Computed values

Bi2Te3-type In2Te3 (R-3m); r²SCAN+rVV10; electronic density of states near the Fermi level (within about 0.4 eV) 0.290 states/eV per atom
SnGe2Si4 (Imm2, orthorhombic), neutral Sn vacancy (V_Sn) (next to 2 Ge and 2 Si), relative to the pure elements, supercell of 28 atoms; HSE (remark: doubtful: it includes the strain energy of another functional's geometry); ΔE_f 3.0 eV
Mo5Ta3 (I4mm, tetragonal), neutral Mo-on-Ta antisite (Mo_Ta) (next to 10 Mo and 4 Ta), supercell of 32 atoms; GGA-PBEsol; electronic density of states near the Fermi level (within about 0.4 eV) 0.508 states/eV per atom
YRuSi (P4/nmm), (100) surface, 10.4 Å film; r²SCAN+SOC; electronic density of states near the Fermi level (within about 0.2 eV) 0.815 states/eV per atom